First-principles data

HSE06 predicts that a 2D slab of TiZrSe2Te2 has an ionization potential of 5.04 eV.
HISS gives the (010) surface of Ca6S5 (C2/m) (17.9 Å film) an ionization potential of 3.15 eV.
HSE12 predicts that a (100) slab of AlInCu2Se4 (I-42m, No. 121) (14.2 Å slab) has an ionization potential of 5.33 eV.
HSE06 gives a (100) slab of SrTe2 (I4/mcm, No. 140) (3.5 Å slab) an ionization potential of 5.04 eV.
r²SCAN+D3(BJ) predicts that a 2D slab of H3CdSI3 (P1, No. 1) (1-layer-thick film) (remark: doubtful) has an ionization potential of 6.14 eV.
SCAN gives a (100) slab of Al5As3Sb2 (Imm2, No. 44) (8.3 Å slab) an ionization potential of 5.40 eV.
TASK predicts that a (001) slab of AgYS2 (C2/m, No. 12) (12.2 Å slab) has an ionization potential of 5.39 eV.
PBEsol+D3(BJ) predicts that a (100) slab of CdAs2 (Pna21, No. 33) (10.3 Å slab) has an ionization potential of 4.63 eV.